Task: estimate the r2SCAN + T-matrix and Boltzmann transport result for a Mo dopant on a C site (MoC) in 4H-silicon carbide (4H, C h-site, q = 0, off-site relaxed Mo, akin to an interstitial plus adjacent vacancy, directional average) (remark: this method missed its lab check).
Answer: lattice thermal conductivity at 300 K (1e17 defects/cm³) 425 W/(m K), lattice thermal conductivity at 300 K (1e18 defects/cm³) 398 W/(m K), lattice thermal conductivity at 300 K (1e19 defects/cm³) 288 W/(m K) and lattice thermal conductivity at 300 K (1e20 defects/cm³) 137 W/(m K)

Task: estimate the PBEsol (partly with r2SCAN force constants) + T-matrix and Boltzmann transport result for a S dopant on an O site (SO) in rhombohedral indium gallium zinc oxide (space group R3m) (ordered model, O site with 1 Ga and 3 Zn nearest neighbors, neutral defect density 1e20 cm⁻³, isotropic average) (remark: the same calculation in r2SCAN missed its lab check; the real, disordered material conducts heat much less well).
Answer: lattice thermal conductivity at 300 K (free paths limited by boundaries to 20 nm) 4.93 W/(m K), lattice thermal conductivity at 300 K (free paths limited by boundaries to 100 nm) 8.37 W/(m K) and lattice thermal conductivity at 300 K (free paths limited by boundaries to 1000 nm) 14.2 W/(m K)

Q: What does PBEsol (partly with r2SCAN force constants) + T-matrix and Boltzmann transport give for a Sc dopant on an Al site (ScAl) in wurtzite aluminum nitride (neutral defects, 1 × 10²⁰ cm⁻³, directionally averaged) (remark: the same calculation in r2SCAN missed its lab check)?
A: The lattice thermal conductivity at 300 K (with only the defect's mass change) is 248 W/(m K) and the lattice thermal conductivity at 300 K (with only the defect's force-constant change) is 221 W/(m K).

Q: What does r2SCAN + T-matrix and Boltzmann transport give for a Cu dopant on an Al site (CuAl) in alpha-alumina (charge state -2, off-center Cu, phonon-carrier scattering neglected, directionally averaged) (remark: this method missed its lab check on dopants that give free carriers; the defect's scattering is probably a little low; may not be converged in the phonon mesh)?
A: The lattice thermal conductivity at 300 K (1e17 defects/cm³) is 39.5 W/(m K), the lattice thermal conductivity at 300 K (1e18 defects/cm³) is 39.3 W/(m K), the lattice thermal conductivity at 300 K (1e19 defects/cm³) is 37.5 W/(m K), the lattice thermal conductivity at 300 K (1e20 defects/cm³) is 28.4 W/(m K) and the lattice thermal conductivity at 300 K (1e21 defects/cm³) is 13.6 W/(m K).

Q: What does HSE06 (partly with r2SCAN force constants) + T-matrix and Boltzmann transport give for Ca at a substitutional site (CaC) in diamond (carbon) (-2 charge state, excluding phonon scattering by free carriers) (remark: the same calculation in r2SCAN missed its lab check on dopants that give free carriers; from a small supercell, whose images affect the defect strongly)?
A: The lattice thermal conductivity at 300 K (1e17 defects/cm³) is 2590 W/(m K), the lattice thermal conductivity at 300 K (1e18 defects/cm³) is 2430 W/(m K), the lattice thermal conductivity at 300 K (1e19 defects/cm³) is 1640 W/(m K) and the lattice thermal conductivity at 300 K (1e20 defects/cm³) is 501 W/(m K).